Calculated properties

crystal, symmetry, method, bulk elastic modulus [GPa]
Co2NbRh, P4/mmm, PBEsol, 268
Al4SrY, F-43m, HSE06, 65
Au5Ta, Cmmm, PBEsol, 185
GaIr2Ti, P4/mmm, PBEsol, 247
AsCuLi2, F-43m, PBEsol, 69
ordered Mg0.5Cd0.5SiSbAs, C2, PBEsol, 55
diyttrium triselenide, C2/c, PET-OMat-S (machine-learned potential), 46
BaCuScSe3, P21/m, PBEsol, 52